First-principles data

compound  system  functional  remark  O 1s core-level shift from the substrate line (final-state part only) [eV]
hydroxyl-covered wurtzite-type ZnO(0001) bearing 5.6 bridge-bonded OH groups per square nanometer  O atom (in C2F3O2; bonded to C, and to Zn of the surface; one of 2 alike) of the adsorbed product of the step OH* + CF3COOH → O2CCF3* + H2O, coverage 0.92 per nm²  r2SCAN ΔSCF on r2SCAN+rVV10 geometries  its lab check passed, but had no case like this; the slab has an unscreened polarization field; the product may have lower forms  1.25